We ran r²SCAN on AuCuRb2Se2 (No. 12) (under uniaxial strain of +2% in the [100] direction, other dimensions fixed) and found that its frequency of the lowest Γ-point optical mode (negative values denote imaginary frequencies) is 28.08 cm⁻¹, its average ε∞ is 4.373 and its orientationally averaged refractive index in the long-wavelength limit is 2.091.
When F4PtZn (No. 82) is calculated with PBEsol, the frequency of the lowest Γ-point optical mode (negative values denote imaginary frequencies) is 76.51 cm⁻¹.
When montroydite (HgO) (+1.12% shear deformation between [100] and [001]) is calculated with rVV10, the frequency of the lowest Γ-point optical mode (negative values denote imaginary frequencies) is 36.19 cm⁻¹.
We ran r²SCAN on Ruddlesden-Popper Cd2Cl7Rb3 and found that its frequency of the lowest Γ-point optical mode (negative values denote imaginary frequencies) is 29.28 cm⁻¹.